First-principles data

Formula & Symmetry & Method & Result \\
\hline
Bi$_3$InSe$_6$ & R3m & r2SCAN+rVV10 & electron mass (in the ab plane) 0.15 m_e; electron mass (along c) 0.59 m_e \\
NiGeF6 & R-3 & r2SCAN+U & electron mass (in the ab plane) 7.0 m_e; electron mass (along c) 29 m_e \\
Cr$_2$O$_{13}$P$_4$ & P2$_1$/c & r2SCAN+U & electron mass (along b) 2.7 m_e; electron mass (along a) 3.9 m_e \\
Cl$_5$KMo & C2/c & r2SCAN+U+rVV10 & electron mass (along b) 1.3 m_e \\
Cl$_8$Pa$_2$Te & C2/m & r2SCAN+rVV10 & electron mass (along c) 8.8 m_e; electron mass (normal to the bc plane) 43 m_e \\
C4H5N3O5 & P-1 & r2SCAN+rVV10 & electron mass (at 12° from [1−10]) 3.1 m_e; electron mass (at 7° from [110]) 7.0 m_e; electron mass (at 4° from the normal to the ab plane) 34 m_e \\
EuO$_3$Sc & Pnma & r2SCAN & electron mass (along b) 8.2 m_e; electron mass (along c) 11 m_e; electron mass (along a) 31 m_e \\
Li$_2$Rb$_2$S$_4$Zr & C2/m & r2SCAN & electron mass (along b) 0.31 m_e; electron mass (along c) 0.88 m_e \\